Compound; Functional; Remark; 0 K dissociation energy [eV]
gas-phase dissociation WF5(OSiMe3)⁻ → WF4(OSiMe3)⁻ + F; ωB97M-V//ωB97X-D3(BJ); "not checked against measurements; a ground state's spin is unsure"; 5.69